With PBEsol, we obtain for a neutral Bi-on-Sb antisite in a sheet of BiSbTe3 (20-atom cell, chemical potentials of the pure elements) a defect formation enthalpy ΔHf of -0.23 eV.
Calculations on a neutral S-on-Te antisite in Hg3S2Te (space group P3m1) (24-atom cell, chemical potentials of the pure elements) with PBEsol yield a defect formation enthalpy ΔHf of -0.20 eV.
Calculations on neutral interstitial Cr in alpha-chromium(III) oxide (chromium-rich, 40 atoms/cell) with PBEsol yield a defect formation enthalpy ΔHf of 4.00 eV.
Calculations on a neutral Nb-on-Ti antisite (site 1 of 2) in Ti2NbTa2C5 (space group Cm) (30-atom cell, chemical potentials of the pure elements) with PET-OMAD-S (machine-learned potential) yield a defect formation enthalpy ΔHf of 0.85 eV.